Crystal  Symmetry  Theory  Heat of formation [eV/atom]
rhombohedral NiClI  No. 160  DFT (LDA)  -0.5